Computed values

1. hydroxyl-terminated monoclinic HfO2 (-111) (terminal OH: 2.3 nm⁻², bridging OH: 2.3 nm⁻², H2O: 2.3 nm⁻²), surface O atom (bonded to H and 3 Hf; donating an H bond to O; 1.5 Å below the adsorbate-free surface's top heavy atom) beside reacted acetic acid (split into C2H3O2 (on Hf) and H (on O)), θ = 0.76 nm⁻²: r2SCAN on r2SCAN+rVV10 geometries (remark: other products may be lower) atoms-in-molecules (AIM) charge on O in the ground state -1.38 e, QTAIM charge of O in the presence of the core hole, including the hole's charge -0.86 e